Calculated properties

surface reaction CHNH* → HCN* + H* on the Si-terminated PtSi(011) surface (axes b < a < c) by optB88-vdW//rev-vdW-DF2 (remark: the same calculation in rev-vdW-DF2 missed its lab check) -> activation energy from the adsorbed reactant 1.36 eV
pristine TiN(100), reaction Ru(chd)(CO)3 → Ru(chd)(CO)2* + CO* (Ru(chd)(CO)3 = tricarbonyl(1,3-cyclohexadiene)ruthenium) at a full inhibitor layer of butanethiol (bound by BuSH → C4H9S* + ½ H2; 5.6 per nm²), 1.78 nm² supercell, gas pressure 10 Pa by transition-state theory on r²SCAN+rVV10 (remark: not checked against measurements; from a constrained structure, not a true saddle; its electronic state is in doubt; the reference layer relaxed to a lower form; with estimated vibrations) -> log₁₀ of the Arrhenius prefactor for the surface reaction starting from the adsorbed state, in s⁻¹, at 250 °C 11.3, log k (base 10, k in s⁻¹) for the surface reaction from the adsorbed state at 250 °C -53.7
decomposition of adsorbed CH$_2$CHCHCO to adsorbed CH$_2$CHCH and adsorbed CO on the Ir(211) surface by rev-vdW-DF2 (remark: this method missed its lab check; the saddle is mainly another motion than the bond's breaking) -> activation energy from the adsorbed reactant 0.25 eV, saddle-point energy with respect to the gaseous reactant -3.29 eV
amorphous InGaZnO4 of low density (5.53 g/cm³), Ga atom (with a share of the trapped electrons; neighbours O at 1.86, 1.88 and 2.03 Å; nearest metal Zn at 2.42 Å; 1.43 Å from the defect) at an O vacancy (charge 0; the missing O was bonded to 1 Ga and 2 Zn; nearest metals Ga at 1.4 Å, Zn at 1.8 Å, Ga at 2.9 Å, Zn at 3.1 Å and Ga at 3.8 Å) by r²SCAN (remark: such values missed their lab check; a learned potential made the glass) -> NQCC C_Q for Ga-71 -26.9 MHz, EFG tensor asymmetry 0.85
RhSi (No. 198), chlorine displaced off-center from the rhodium lattice site by RPBE (remark: not checked against measurements) -> E$_f$ − E$_f$,min for Cl sites, Rh-rich limit bounded by zero native defect formation energy 3.15 eV, E$_f$ − E$_f$,min for Cl sites, Si-rich limit bounded by zero native defect formation energy 0.00 eV, defect formation energy relative to the lowest-energy Cl site, with chemical potentials halfway between their extremes 1.16 eV
reactant complex (RC) of the oxidative addition Ni(PF$_3$)$_3$(g) + HCl(g) → NiHCl(PF$_3$)$_3$(g), total electron spin 0 by ωB97X-D3(BJ) -> r_Cl–H (bond cleaved in the reaction) 1.28 angstrom, Mayer bond order (MBO) of the Cl–H bond cleaved during the reaction 0.95, nickel–chlorine distance for the bond that the reaction forms 2.40 angstrom, Mayer bond order for the nickel–chlorine bond established in the course of the reaction 0.35, nickel–hydrogen distance for the bond that the reaction forms 2.93 angstrom, Mayer bond order for the nickel–hydrogen bond established in the course of the reaction 0.00
SnCl$_4$(ads) on clean Ru(0001), coverage 0.99 per nm², reacted: split into Sn (on Ru) and 4 × Cl (on Ru), 4 Sn-Cl bonds opened by r²SCAN+rVV10 -> shortest bond from adsorbate Sn to surface Ru 2.64 angstrom, shortest bond from adsorbate Cl to surface Ru 2.44 angstrom
amorphous oxide with a metal composition of In:Ga:Zn = 2:1:1, O atom (bonded to 1 In, 1 Ga and 1 Zn; 3.32 Å from the defect) at interstitial H (charge -1; as a hydroxyl; nearest metals Ga at 2.4 Å, In at 2.7 Å, In at 2.9 Å, Zn at 2.9 Å and In at 3.1 Å) by r²SCAN (remark: not checked against measurements; a learned potential made the glass; the structure isn't a minimum in HSE06; it may ionize in a larger cell; metals trap two of the electrons, and in HSE06 such forms are almost never as stable as charge +1; includes a lasting rearrangement of the glass; without the cell's charged background, about 0.2 eV higher per unit of positive charge; with the core hole its sign may differ) -> O 1s XPS binding energy shift (initial-state approximation) referenced to the mean of all O sites in the defect-free film -0.71 eV, ΔE$_B$(O 1s, initial state) with respect to the same site in the defect-free cell -0.49 eV
m-phase Hf$_{0.5}$Zr$_{0.5}$O$_2$ (P21/c) with a titanium content of 37.5% of all cations, unstressed, disorder represented by a single Ti$_{12}$Hf$_{10}$Zr$_{10}$O$_{64}$ quasirandom cell by r²SCAN+rVV10 -> β 99.3 degrees, cell volume per cation 32.72 Å^3
Ta$_2$AlC MAX phase by RPBE (remark: not checked against measurements) -> ballistic-limit conductance per cross-sectional area, current crossing the (0001) plane 0.254 ×10¹⁵ S/m², ballistic-limit conductance per cross-sectional area, current crossing the (10$\bar{1}$0) plane 0.644 ×10¹⁵ S/m², ballistic-limit conductance per cross-sectional area, current crossing the (11$\bar{2}$0) plane 0.655 ×10¹⁵ S/m², ballistic-limit conductance per cross-sectional area, current crossing the (10$\bar{1}$1) plane 0.636 ×10¹⁵ S/m², ⟨G/A⟩ in the ballistic limit, averaged over all plane normals 0.547 ×10¹⁵ S/m²
polar orthorhombic (Pca21) Hf$_{0.5}$Zr$_{0.5}$O$_2$ with Mg on 6.25% of the cation sites and compensating vacancies on 3.12% of the O sites, ε$_{biax}$ = +2%, (001) film, one Hf$_{15}$Zr$_{15}$Mg$_2$O$_{62}$ SQS, monodomain, axes: 1 long, 3 along P (P = 0 in fluorite) by LDA (remark: not checked against measurements) -> elastic stiffness coefficient c11 (Voigt notation) 304 GPa, elastic stiffness coefficient c22 (Voigt notation) 360 GPa, elastic stiffness coefficient c33 (Voigt notation) 358 GPa, elastic stiffness coefficient c23 (Voigt notation) 119 GPa, elastic stiffness coefficient c13 (Voigt notation) 100 GPa, elastic stiffness coefficient c12 (Voigt notation) 104 GPa
gaseous MoBr2(CO)⁻, quartet, anion of: dibromo(carbonyl)molybdenum by ωB97M-V//ωB97X-D3(BJ) (remark: the doublet is spin-contaminated, so the true gap may differ much) -> relative electronic energy of the doublet state (quartet = 0) 0.23 eV
reaction MoOBr(g) + e⁻ → MoBr⁻(g) + O(g) by PBE0-D3(BJ)//ωB97X-D3(BJ) (remark: not checked against measurements) -> thermochemical threshold at 0 K 4.64 eV
amorphous Al$_2$O$_3$ film with W(110) top and bottom electrodes and 6.2 × 10¹⁴ cm⁻² of extra oxygen, O atom (bonded to 4 Al at 1.78 to 1.95 Å; 3.3 Å into the amorphous Al2O3 from the electrode's outer plane) in a stack by LAK ΔSCF on r²SCAN geometries (remark: atoms' shifts narrowly missed their lab check; one small model of the interface; the stack has a lower, rebuilt form; the shift's zero is unsure by a few tenths of an eV) -> oxygen 1s binding energy minus its average over the amorphous Al$_2$O$_3$ region 3 to 5.5 Å away from the metal 0.33 eV
NiAl (Pm$\bar{3}$m) by RPBE on rescaled r²SCAN geometries -> bulk density of states at the Fermi energy 0.425 states/(eV atom)
4H-SiC(0001) with one Si–H bond at every outermost Si atom, band of the antisymmetric C-H stretch of CH3 bonded to Si (6 modes per cell) at the reacting site after the step Si-H* + SiMe3(NMe2) → Si-SiMe3* + HNMe2, cell area 1.0 nm² by rev-vdW-DF2 (remark: not checked against measurements; the product may have lower forms) -> IR intensity per cell from the dynamic dipole normal to the surface 13 km/mol